{"formula": "a single Co adatom on bare Si(100), with buckled dimers (p(2×2))", "xc": "rev-vdW-DF2", "remark": "the same calculation in r2SCAN+rVV10 missed its lab check on barriers; the adatom is metastable, as it's lower once it enters or rearranges the surface; it may sink or react before it hops; it lies within the top layers, so is no ordinary adatom; assumes that the spin changes freely along the path", "surface migration energy by the hopping mechanism, easiest direction [eV]": 1.063}